Formula, Symmetry, Case, Functional, Result
AlBaPdZn, #160, "(11-20) surface, film thickness 4.4 Å", PET-OMAD-S (machine-learned potential), surface energy 0.9 J/m²
L10 AuCu, P4/mmm, "(101) surface, 15.5 Å film", DFT (r2SCAN), mean distance to the nearest neighbour 2.672 Å; distance between the film's outermost nuclei 13.53 Å; shortest distance between two atoms 2.655 Å